DFT results

Task: estimate the r2SCAN+rVV10 result for the reaction MoO2Cl2 → MoO2Cl* + Cl* at a full inhibitor layer of bis(dimethylamino)dimethylsilane (bound by SiMe2(NMe2)2 + H* → SiC4H12N* + C2H7N; 1.7 per nm²) on non-crystalline HfO2 with 6.7 surface OH groups per square nanometer (cell footprint 1.19 nm²) (remark: not checked against measurements; in the adsorbed product the ligand only bridges to the surface; one patch of a glass that a learned potential made).
Answer: reaction energy from the separated reactants to the adsorbed products -1.57 eV